SG4 run on Ga2In4Sb3As3 in P-4m2 finished: lowest zone-centre optic mode frequency (negative when imaginary) = 28.26 cm^-1